DFT results

Task: estimate the r2SCAN meta-GGA result for F$_{2}$Mo$_{3}$O$_{7}$ (Cmcm).
Answer: formation energy from the elements -2.29 eV/atom

Q: What does r2SCAN meta-GGA give for ordered Mg$_{0.75}$Hg$_{0.25}$S (P$\bar{4}$m2)?
A: The formation energy from the elements is -1.28 eV/atom.

Q: What does r2SCAN meta-GGA give for InGeAsS (R3m)?
A: The formation energy from the elements is -0.36 eV/atom.

Q: What does r2SCAN+rVV10 give for Bi$_{4}$Sb$_{6}$Sr$_{11}$ (I4/mmm)?
A: The formation energy from the elements is -1.12 eV/atom.